compound; space group; system; theory; out-of-plane strain ε⊥ for the (0001) orientation [%]
Hf2Zr2SnS10; P-3m1, #164; -0.75% biaxial strain parallel to (0001); PBE+D3(BJ); 0.331